Computed values

With RPA, on RPBE's structures, we obtain for a (0 0 1) slab of cuprostibite (Cu2Sb) an E_ads^RPA(CO) of -0.40 eV.
Calculations on orthorhombic Pt2NiGe(1 1 1) surface [No. 69] with RPA, on RPBE's structures yield an E_ads^RPA(CO) of -1.25 eV.
Calculations on cubic CaSn3(1 1 1) surface [No. 221] with RPA, on RPBE's structures yield an E_ads^RPA(CO) of -0.26 eV.
With RPA, on RPBE's structures, we obtain for tetragonal YB2C2(0 0 1) surface [No. 127] an E_ads^RPA(CO) of -1.81 eV.
Calculations on hexagonal Pt2InSb(11-20) surface [No. 187] (sites: 2) with RPA, on RPBE's structures yield an E_ads^RPA(CO) of -0.80 eV.
With RPA, on RPBE's structures, we obtain for the (001) surface of SrRuP [P4/nmm] an E_ads^RPA(CO) of -1.28 eV.
With RPA, on RPBE's structures, we obtain for monoclinic Hf5ZrN6(1 1 1) surface [No. 12] an E_ads^RPA(CO) of -1.89 eV.
With RPA, on RPBE's structures, we obtain for monoclinic Pd4AuB(1 0 0) surface [No. 15] an E_ads^RPA(CO) of -0.99 eV.